Simulation summary

Compound	Space group	System	Functional	Remark	Result
a-In–Ga–Zn–O with cation ratio In:Ga:Zn = 1:3:6	-	O atom (bonded to 1 Ga and 3 Zn; 2.00 Å from the defect) at interstitial H (charge -1; as a hydroxyl; nearest metals Zn at 2.3 Å, Zn at 2.4 Å, Ga at 2.4 Å, Zn at 2.7 Å and Zn at 2.9 Å)	LAK on r2SCAN geometries	such values missed their lab check; a learned potential made the glass; metals trap two of the electrons, and in HSE06 such forms are almost never as stable as charge +1	quadrupole coupling C_Q of ¹⁷O 2.15 MHz
zinc blende SiGe	-	interstitial Zn (Zn_i), ordered alloy, at the energy minimum of the migration path	DFT-r2SCAN	not checked against measurements	isotropic principal value of the elastic dipole (positive if it expands the crystal) (charge 0) 7.0 eV
loss of I⁻ from the loosely bound NI2⁻ complex to give NI in the gas phase	-	-	ωB97M-V//ωB97X-D3(BJ)	not checked against measurements	dissociation energy at 0 K 0.66 eV
polar Pca2₁ phase of ZrO2 with 3.12 cat.% Co and compensating vacancies on 1.56% of O sites	-	unstressed, one Zr31CoO63 special quasi-random structure, single-domain, long axis labelled 1, positive 3 along the polarization relative to the fluorite parent phase	DFT-r2SCAN	not checked against measurements	elastic constant C11 332 GPa; elastic constant C22 370 GPa; elastic constant C33 374 GPa; elastic constant C23 122 GPa; elastic constant C13 98 GPa; elastic constant C12 126 GPa
H/Ge(100)-(2×1) at 1 ML coverage (one H on each dimerized Ge)	-	band of the antisymmetric deformation of CH3 bonded to N (4 modes per cell) at the reacting site after the step Ge-H* + SiMe3(NMe2) → Ge-NMe2* + SiHMe3, cell area 1.3 nm²	DFT-PBEsol	not checked against measurements; the product may have lower forms	infrared intensity (per cell, field normal to the surface) 6.4 km/mol
amorphous HfO2 surface bearing 6.7 OH groups per nm²	-	reaction O-H* + Hf(NEtMe)4 → O-Hf(NEtMe)3* + HNEtMe (Hf(NEtMe)4 = tetrakis(ethylmethylamido)hafnium) at a full inhibitor layer of (dimethylamino)trimethylsilane (bound by SiMe3(NMe2) + H* → SiC3H9* + C2H7N; 2.5 per nm²), less one molecule per cell,, 1.19 nm² supercell	r2SCAN+rVV10	not checked against measurements; one patch of a glass that a learned potential made; the top may be a constrained point on the way into the layer	transition-state energy (relative to the separated reactants) -0.68 eV; shift of the transition-state energy by the inhibitor (inhibited less uninhibited surface, each at its best site) 1.48 eV
amorphous SiO2 slab bearing 4.1 OH per square nanometer of surface	-	band of the umbrella of CH3 bonded to N (4 modes per cell) at the reacting site after the step O-H* + SiMe2(NMe2)2 → O-SiMe(NMe2)2* + CH4, cell area 1.5 nm²	r2SCAN+rVV10	such values missed their lab check in r2SCAN+rVV10; one small patch, and a learned potential made the glass; the product may have lower forms	harmonic wavenumber (intensity-weighted mean) 1442 cm-1; harmonic wavenumber with D in place of H 1081 cm-1
InGaZnO4	P2/m	vacancy of In, Ga and Zn ordered in rows, charge -1, spin 1, on the In site with 6 O at a mean 2.19 Å, about C2h symmetry, nucleus: In with 6 O at 2.09 to 2.26 Å, 2.23 Å from the atom with the most spin, mean of 4 alike	DD-PBE0 on HSE06 geometries	this charge is never the stable one; the isotropic part lacks core polarization	isotropic ¹¹⁵In hyperfine coupling a -38.8 MHz; axial ¹¹⁵In hyperfine coupling b (A∥ = a + 2b) -1.07 MHz
AlCl2F on Al-terminated Al3Ti(110)	-	-	detailed balance with unit sticking on r2SCAN+rVV10//rev-vdW-DF2	the same calculation in rev-vdW-DF2 missed its lab check on binding energies	log10 of the desorption rate constant in s⁻¹ (200 °C) -6.6; log10 of the desorption rate constant in s⁻¹ (300 °C) -2.5; log10 of the desorption rate constant in s⁻¹ (400 °C) 0.3
AuCu3-type YIn3	-	relaxed using the r2SCAN functional	r2SCAN with spin–orbit coupling	-	mean Fermi velocity 9.48 ×10⁵ m/s
perovskite-type YAlO3	-	SG Pnma, σij = 0, pseudocubic a ≤ b ≤ c	DFT (LDA)	not checked against measurements	mean bond angle at the anions that join octahedra 151.7 degrees; largest deviation of a cell angle from 90° 1.8 degrees
gas-phase dissociative electron attachment e⁻ + ZrCpCl → ZrCl⁻ + Cp	-	-	B2GP-PLYP-D3(BJ)//ωB97X-D3(BJ)	not checked against measurements; spin-contaminated	thermochemical threshold energy at 0 K 4.14 eV
Ga dangling bond (two As and one O neighbours) near the interface of Al2O3 on Ga-terminated GaAs(001)	-	0.5 Å into the GaAs from interface 2, the lower cation-terminated (001) face of GaAs against Al2O3, total charge 0, reaction: among the atoms of Ga• + HCl, a step that breaks Ga-As, O-Al, O-Al and O-H and forms Ga-H, Al-O and O-Al	HISS	one path at one site in one model; an end point may not be fully relaxed; may include a change elsewhere in the stack; not checked against measurements	reaction energy from separated reactants to separated products 0.71 eV
amorphous In-Ga-Zn oxide (In:Ga:Zn = 1:4:1)	-	O atom (bonded to 2 Ga and 1 Zn; 3.54 Å from the defect) at an O vacancy (charge +2; the missing O was bonded to 2 In and 1 Ga; nearest metals Ga at 2.2 Å, In at 2.5 Å, In at 2.6 Å, Ga at 3.1 Å and In at 3.4 Å)	HSE06 on r2SCAN geometries	such values missed their lab check; a learned potential made the glass	quadrupole coupling C_Q of ¹⁷O 5.09 MHz
toluene adsorbed on hydroxylated α-Al2O3(0001), with 15.3 bridging OH per nm²	-	associative (non-dissociative) adsorption at 0.73 nm⁻²	r2SCAN+rVV10	not checked against measurements	adsorption energy (negative if bound) -0.64 eV
aluminum	-	B diffusing interstitially, path: the lowest for long-range travel	RPBE	-	migration barrier 0.83 eV